DFT results

monoclinic Pd<sub>2</sub>NiPtGe<sub>4</sub> [No. 6], SL with (m, n) = (1, 1) / PBEsol / calculated band gap: 0.0 eV
tungsten ditelluride, ultrathin sheet, double layer, 180° relative rotation, Te facing a hollow of the other layer / LDA / calculated band gap: 1.1 eV